formula, space group, theory, remark, result
elpasolite-type N₂H₈NaGaF₆, -, r2SCAN meta-GGA, has imaginary modes, lowest phonon frequency ω_min (imaginary shown as negative) -329 cm-1; highest phonon frequency ω_max 3526 cm-1; highest LO phonon frequency at Γ 3522 cm-1
NaFePO4, Pnma, r2SCAN+U, has imaginary modes, lowest phonon frequency ω_min (imaginary shown as negative) -26 cm-1; highest phonon frequency ω_max 1123 cm-1; highest LO phonon frequency at Γ 1123 cm-1
chiolite-type Fe₃Na₅F₁₄, P4/mnc, r2SCAN+U, has imaginary modes, lowest phonon frequency ω_min (imaginary shown as negative) -64 cm-1; highest phonon frequency ω_max 617 cm-1; highest LO phonon frequency at Γ 610 cm-1
ZnBa₂TeO₆, R-3m, r2SCAN meta-GGA, has imaginary modes, lowest phonon frequency ω_min (imaginary shown as negative) -36 cm-1; highest phonon frequency ω_max 752 cm-1; highest LO phonon frequency at Γ 752 cm-1
BaSc₂O₇B₂, R32, r2SCAN meta-GGA, has imaginary modes, lowest phonon frequency ω_min (imaginary shown as negative) -35 cm-1; highest phonon frequency ω_max 1357 cm-1; highest LO phonon frequency at Γ 1357 cm-1
NbRb₂O₃F, I4mm, r2SCAN meta-GGA, has imaginary modes, lowest phonon frequency ω_min (imaginary shown as negative) -92 cm-1; highest phonon frequency ω_max 854 cm-1; highest LO phonon frequency at Γ 844 cm-1
Zn₃YAs₃, P6₃/mmc, r2SCAN meta-GGA, has imaginary modes, lowest phonon frequency ω_min (imaginary shown as negative) -24 cm-1; highest phonon frequency ω_max 282 cm-1; highest LO phonon frequency at Γ 281 cm-1
FeBa₃Ge₅O₁₄, C2, r2SCAN+U, has imaginary modes, lowest phonon frequency ω_min (imaginary shown as negative) -115 cm-1; highest phonon frequency ω_max 878 cm-1; highest LO phonon frequency at Γ 871 cm-1
ZrSr₇Si₆O₂₁, R-3, r2SCAN meta-GGA, has imaginary modes, lowest phonon frequency ω_min (imaginary shown as negative) -51 cm-1; highest phonon frequency ω_max 1070 cm-1; highest LO phonon frequency at Γ 1067 cm-1
NaTlSO4, P31c, r2SCAN meta-GGA, has imaginary modes, lowest phonon frequency ω_min (imaginary shown as negative) -13 cm-1; highest phonon frequency ω_max 1160 cm-1; highest LO phonon frequency at Γ 1160 cm-1
AuS₂O₆F₂, P-1, r2SCAN+rVV10, has imaginary modes, lowest phonon frequency ω_min (imaginary shown as negative) -38 cm-1; highest phonon frequency ω_max 1363 cm-1; highest LO phonon frequency at Γ 1363 cm-1
VScF₇, Cmcm, r2SCAN+U, has imaginary modes, lowest phonon frequency ω_min (imaginary shown as negative) -31 cm-1; highest phonon frequency ω_max 786 cm-1; highest LO phonon frequency at Γ 786 cm-1
V₂NaO₅, Pmmn, r2SCAN+U, has imaginary modes, lowest phonon frequency ω_min (imaginary shown as negative) -501 cm-1; highest phonon frequency ω_max 1058 cm-1; highest LO phonon frequency at Γ 1056 cm-1
RbMnH3, P63/mmc, r2SCAN meta-GGA, has imaginary modes, lowest phonon frequency ω_min (imaginary shown as negative) -30 cm-1; highest phonon frequency ω_max 1144 cm-1
HgKF₃, Pm-3m, r2SCAN meta-GGA, has imaginary modes, lowest phonon frequency ω_min (imaginary shown as negative) -107 cm-1; highest phonon frequency ω_max 484 cm-1; highest LO phonon frequency at Γ 464 cm-1
Cs₂CO₃, P6₃/mmc, r2SCAN meta-GGA, has imaginary modes, lowest phonon frequency ω_min (imaginary shown as negative) -39 cm-1; highest phonon frequency ω_max 1471 cm-1; highest LO phonon frequency at Γ 1471 cm-1